According to DFT-PBE, HfZr2Ni3 (Amm2) (+3.6% uniaxial strain along [100], other dimensions held) has a DOS within ~0.4 eV of EF of 0.822 states/eV per atom, an E_strain of 12.38 meV per atom and an applied uniaxial stress (σ > 0 for tension) of 6.522 GPa.
At the DFT-PBE level, K₃NaCu₄Mo₄N₈ (#119) (at 1.5 GPa) shows a DOS within ~0.4 eV of EF of 0.555 states/eV per atom.
According to rev-vdW-DF2, Mo₃ReS₈ (molybdenum rhenium sulfide) (#44) has a DOS within ~0.4 eV of EF of 0.260 states/eV per atom.
At the DFT-PBE level, the Mn-Fe-Pt-Ni compound MnFePtNi₉ (#99) (-1% isotropic strain within the (110) plane) shows a DOS within ~0.4 eV of EF of 1.127 states/eV per atom, a degree of spin polarisation around EF of -40.06 %, a largest on-site spin moment of 3.341 μB, an E_strain of 2.824 meV per atom and an average in-plane stress (tensile positive) of -3.886 GPa.
At the DFT-PBEsol level, Pd₄Se₃S₅ (#146) shows a DOS within ~0.4 eV of EF of 0.579 states/eV per atom.
At the DFT-PBE level, Ti₃ReS₈ (titanium rhenium sulfide) (#187) (remark: doubtful) shows a DOS within ~0.4 eV of EF of 0.410 states/eV per atom.
According to WC, tungsten triselenide (#191) has a DOS within ~0.4 eV of EF of 0.751 states/eV per atom.
According to DFT-PBEsol, Cu2SiO4 (I41/amd) (+0.75% uniaxial strain along [001]) (remark: doubtful) has a DOS within ~0.4 eV of EF of 0.274 states/eV per atom and an applied uniaxial stress (σ > 0 for tension) of -0.009 GPa.
According to vdW-DF-cx, La2Ru3Fe3Si4 (P2/m) has a DOS within ~0.4 eV of EF of 0.847 states/eV per atom, a degree of spin polarisation around EF of -42.02 % and a largest on-site spin moment of 1.404 μB.
According to DFT-PBEsol, the Ni-Au-In compound NiAuIn₂ (#10) (+0.75% isotropic strain within the (100) plane) has a DOS within ~0.4 eV of EF of 0.383 states/eV per atom and an average in-plane stress (tensile positive) of 0.908 GPa.
At the DFT-PBEsol level, Ta₂RuN₃ (tantalum ruthenium nitride) (#143) shows a DOS within ~0.4 eV of EF of 0.382 states/eV per atom.
According to optB88-vdW, Ta₂W₂S₅Se₃ (#8) (+3% isotropic strain within the (100) plane) has a DOS within ~0.4 eV of EF of 0.395 states/eV per atom, an E_strain of 26.33 meV per atom and an average in-plane stress (tensile positive) of 6.617 GPa.
According to rev-vdW-DF2, elemental antimony (#221) (remark: doubtful) has a DOS within ~0.4 eV of EF of 0.495 states/eV per atom.
At the DFT-PBEsol level, TiNbO₄ (titanium niobium oxide) (#4) shows a DOS within ~0.4 eV of EF of 0.456 states/eV per atom.
According to DFT-PBE, the Mg-Hg-In-Pb compound Mg₂HgIn₂Pb (#6) (-1% isotropic strain within the (010) plane) has a DOS within ~0.4 eV of EF of 0.395 states/eV per atom.
According to DFT (LDA), Al₄Zr₂C₅ (aluminum zirconium carbide) (#166) (+1.5% isotropic strain within the (0001) plane) has a DOS within ~0.4 eV of EF of 0.168 states/eV per atom, an E_strain of 7.628 meV per atom and an average in-plane stress (tensile positive) of 6.921 GPa.